## rhombohedral Ta-Cr compound Ta7Cr6 [R-3m], (10-11) surface, 8.4-Å-thick slab
r2SCAN+rVV10 results
specific surface energy: 3.56 J/m^2

## trigonal In6Ga2Te3Se5 [P3m1], point defect V_In (q = 0) (site 4 of 6), supercell of 48 atoms
HSE06+D3(BJ) results
calculated occupied-unoccupied gap: 0.000 eV

## HfTiSe2Te2 [Cm], sheet, 3 layers
rVV10 results
DOS within ~0.2 eV of EF: 0.281 states/eV per atom

## hexagonal barium gold tin arsenide Ba2Au2SnAs [P-6m2]
HSE06 results
remark: doubtful
DOS within ~0.4 eV of EF: 0.365 states/eV per atom

## Hf3Zr3CN5 [P3m1], neutral Hf vacancy (site 1 of 3), 36-atom cell
rev-vdW-DF2 results
DOS within ~0.4 eV of EF: 0.251 states/eV per atom

## monoclinic ordered Ga0.625Al0.375Sb [Cm], point defect V_Sb (q = 0) (site 7 of 8), 48-atom supercell, elemental reference states
SG4 results
remark: doubtful: it includes the strain energy of another functional's geometry
E_form: 2.72 eV

## D024 TiPt3 [P63/mmc]
r2SCAN+D3(BJ)-ATM+SOC results
DOS within ~0.4 eV of EF: 0.494 states/eV per atom

## tetragonal Ni-In-Sn-Bi compound Ni4In2SnBi5 [P-42m]
PET-OMat-S (machine-learned potential) results
Voigt–Reuss–Hill shear modulus: 16.22 GPa
Hill-averaged Young's modulus: 45.20 GPa
highest zone-center phonon frequency of the computed cell: 142.2 cm-1
excess enthalpy over a mechanical mixture of P42/mcm Ni2InSn3 and P42/mcm Ni2InBi3: 19.64 meV per atom
isotropic Poisson ratio (VRH): 0.393
longitudinal sound speed in the polycrystalline material: 3.071 km/s

## orthorhombic CdSiPAs [I2_12_12_1], point defect Bi_As, 10% Bi-doped
HSE06 results
calculated largest energy gap near the Fermi level: 1.694 eV
calculated occupied-unoccupied gap: 1.694 eV

## monoclinic Ca-Mg-Co-Rh compound Ca4Mg2Co3Rh [C2]
HSE06 results
remark: doubtful
volume per atom: 23.4 Å3/atom

## LaPdSn [P31m], neutral Pd-on-Sn antisite, 27-atom cell, from the pure elements
r2SCAN+SOC results
remark: doubtful: it includes the strain energy of another functional's geometry
E_form: 0.79 eV

## rhombohedral magnesium aluminum selenide Mg3Al2Se6 [R3], point defect Al_i (q = 0), 33-atom supercell, elemental reference states
WC results
remark: doubtful: it includes the strain energy of another functional's geometry
E_form: 1.71 eV

## hexagonal Zr3PdNiCuAl3 [P-6]
PET-OMat-S (machine-learned potential) results
volume per atom: 16.9 Å3/atom

## monoclinic Bi3SbSe3Te3 [Cm], point defect Sn_Bi (site 1 of 3), 1 of 12 replaced
HSE06+D3(BJ) results
remark: doubtful: it includes the strain energy of another functional's geometry
substitution energy: 0.32 eV

## rhombohedral Ti4VC2N3 [R3m], point defect Pb_Ti (site 1 of 4), 1 of 16 replaced
r²SCAN results
a: 3.023 Å
lattice parameter c: 37.23 Å
average bond length at the dopant site (6 nearest neighbors): 2.292 Å
lattice volume change on a per-atom basis: 3.203 %

## V5Co [Cmmm], (010) surface, 18.3 Å film
PBEsol results
DOS within ~0.2 eV of EF: 1.207 states/eV per atom

## tetragonal Mg-Rh-Al compound Mg2Rh2Al [P4/mbm]
SevenNet-l3i5 (machine-learned potential) results
bulk elastic modulus: 117 GPa

## triclinic Ta-W-Mo compound Ta3WMo8 [P1], point defect V_Mo (q = 0) (site 7 of 8), supercell of 24 atoms
r2SCAN+SOC results
DOS within ~0.4 eV of EF: 0.613 states/eV per atom

## trigonal Hf2VS4Se2 [P-3m1], point defect Hf_V (q = 0), 36-atom supercell, elemental reference states
HSE06+D3(BJ) results
remark: doubtful: it includes the strain energy of another functional's geometry
E_form: -2.38 eV

## tetragonal vanadium sulfide V3S2 [I4/mmm]
HSE06+D3(BJ) results
calculated E_gap: 0.00 eV

## orthorhombic K2Au4AsPSe8 [P222]
PBE0 results
calculated E_gap: 2.01 eV

## tetragonal Mn-Fe-Pd-Ni compound MnFe2Pd2Ni7 [P-4m2], point defect Co_Pd, 1 of 8 replaced
PBEsol results
DOS within ~0.4 eV of EF: 0.834 states/eV per atom
electron spin polarization in an energy window around EF: -34.21 %
total spin moment per cell: 58.26 μ_B
largest atomic spin magnetic moment: 3.460 μ_B

## chromium gallium carbide MAX phase, point defect Sc_Cr, 1 of 16 replaced
MACE-MPA-0 (machine-learned potential) results
substitution energy: -0.76 eV

## orthorhombic lead mercury selenide PbHg4Se5 [Imm2], (100) surface, 4.4-Å-thick slab
r²SCAN results
electron affinity (EA): 3.93 eV

## Ru-In compound RuIn3, film, in (100) orientation,, thickness t ≈ 7 Å
LDA results
DOS within ~0.2 eV of EF: 0.540 states/eV per atom

## EuCuOSe [P4/nmm], (100) surface, 5.9 Å film
HSE06 results
magnetic moment per atom: 1.52 μB/atom

## hexagonal Y-Pt-Sn compound YPt2Sn [P6_3/mmc], (10-10) surface, 11.7-Å-thick slab
HSE06 results
workfunction: 3.77 eV

## tetragonal LaFeCN [P4/nmm], (100) surface, 3.6-Å-thick slab
PBEsol+DMFT results
largest persistent d-electron local moment in the paramagnet: 0.767 μ_B
maximum equal-time d-shell moment: 1.908 μ_B

## Pd4AuIn [C2/m], (100) surface, 4.2 Å film
PBEsol results
calculated E_gap: 0.00 eV

## M-YTaO4 [C2/c], Mo substituting for Y, 1 in 8
HSE06 results
substitution energy: 7.06 eV

## orthorhombic molybdenum tungsten nickel phosphide Mo2WNi3P3 [Amm2]
MACE-MPA-0 (machine-learned potential) results
formation energy per atom: -0.52 eV per atom

## Ba2Au6Ge3 [P-62m], (10-10) surface, 6.8 Å film
r²SCAN results
DOS within ~0.2 eV of EF: 0.674 states/eV per atom